Computed values

We ran optB88-vdW//r2SCAN+rVV10 on the reaction HfCl4 → HfCl3* + Cl* at a full inhibitor layer of HCOOH (bound by HCOOH → CHO2* + ½ H2; 7.4 per nm²), less one molecule per cell, on W(110) (clean surface) (1.48 nm² surface unit cell) (remark: not checked against measurements) and found that its ΔE‡ relative to the separated reactants is -0.70 eV, its activation barrier from the adsorbed state is 1.05 eV, its increase in TS energy caused by the inhibitor, relative to the uninhibited surface, each at its best site is 1.74 eV and its ΔE_rxn (separated reactants → adsorbed products) is -0.77 eV. We ran rev-vdW-DF2//r2SCAN+rVV10 on the reaction O-[C3H9Si]* + Ru(EtCp)2 → O-Ru(EtCp)* + [C3H9Si]EtCp (Ru(EtCp)2 = bis(ethylcyclopentadienyl)ruthenium) at a full inhibitor layer of (dimethylamino)trimethylsilane (bound by SiMe3(NMe2) + H* → SiC3H9* + C2H7N; 2.5 per nm²) on a-HfO2 slab with 6.7 surface OH per nm² (1.19 nm² surface unit cell) (remark: not checked against measurements; from a constrained structure, not a true saddle; one patch of a glass that a learned potential made) and found that its ΔE‡ relative to the separated reactants is 4.20 eV and its activation barrier from the adsorbed state is 4.97 eV.